Computed values

1. TiV3B4 in Cm: RPA@r2SCAN energy of mixing from VB and TiB in the Cmcm structure -0.106 meV/atom